{"compound": "interstitial H near the interface of amorphous HfO2 on amorphous InGa3Zn2O8", "system": "3.3 Å into the amorphous InGa3Zn2O8 from interface 2, bonded to 1 O at charge +1, bonded to 1 O at charge -1", "method": "HSE", "remark": "one site in one model; shallow levels aren't counted; includes a wider rearrangement of the stack; its depth differs with its charge", "stable charge state across the a-InGa3Zn2O8 band gap [e]": 1}